Computed values

r2SCAN meta-GGA run on GaMnCo2 (space group P4/mmm), initial structure: P4/mmm, variant 2 finished: elastic constant C12 = 62.30 GPa, elastic constant C13 = 143.3 GPa, elastic constant C33 = 239.0 GPa, elastic constant C44 = 139.2 GPa, largest spin moment on one atom = 3.162 μB, energy relative to the P4/mmm (form 1) structure = -9.87 meV/atom [expt.: GaMnCo2 (L21, Fm-3m): ordered moment = 3 μB (for Mn)]
r2SCAN meta-GGA run on AuV (space group P4/mmm) (remark: doubtful) finished: elastic constant C12 = 128.8 GPa